According to DD-PBE0 on HSE06 geometries, Co_Hf in hafnium orthosilicate (HfSiO4) [I41/amd, tetragonal] (charge +1, spin 3, about C1 symmetry) (remark: a lower, rearranged state exists; the ground state is unsure) has a summed spin population Σρ(Co) of 3.25 electrons, a summed spin population Σρ(Hf) of -0.02 electrons, a summed spin population Σρ(O) of 2.77 electrons and a summed spin population Σρ(Si) of 0.00 electrons. According to r2SCAN on HSE06 geometries, Co on Ti's site in tetragonal SrTiO3 [I4/mcm] (charge -1, spin 2, about C1 symmetry) (remark: the ground state is unsure; some of the distortion may be the host's own) has a summed spin population Σρ(Co) of 3.05 electrons, a summed spin population Σρ(O) of 0.87 electrons, a summed spin population Σρ(Sr) of -0.01 electrons and a summed spin population Σρ(Ti) of 0.09 electrons. At the HSE06 level, Co on Mg's site in MgO [Fm-3m] (charge -1, spin 1, about Oh symmetry) shows a summed spin population Σρ(Co) of 1.91 electrons, a summed spin population Σρ(Mg) of -0.01 electrons and a summed spin population Σρ(O) of 0.10 electrons. At the DD-PBE0 on HSE06 geometries level, the Sn_Si–Co_i pair in diamond cubic elemental silicon [Fd-3m, cubic] (charge +1, spin 1, about C2v symmetry) shows a summed spin population Σρ(Co) of 1.60 electrons, a summed spin population Σρ(Si) of 0.41 electrons and a summed spin population Σρ(Sn) of -0.01 electrons.